Simulation summary

[DFT (r2SCAN)] LaSi₃Sr (space group Cmcm): zz component of the Sr electric-field-gradient tensor in its principal axis system = 1.06 ×10²¹ V/m², EFG asymmetry parameter η at the Sr site = 0.97, magnitude of the Sr quadrupole coupling constant = 7.82 MHz, highest nuclear quadrupole resonance frequency of strontium = 1.20 MHz, zz component of the La electric-field-gradient tensor in its principal axis system = -0.98 ×10²¹ V/m², EFG asymmetry parameter η at the La site = 0.53
[r²SCAN+U+rVV10] CoCl2·2H2O (space group C2/m): zz component of the Cl electric-field-gradient tensor in its principal axis system = -4.64 ×10²¹ V/m², EFG asymmetry parameter η at the Cl site = 0.52, magnitude of the Cl quadrupole coupling constant = 9.16 MHz, highest nuclear quadrupole resonance frequency of chlorine = 4.78 MHz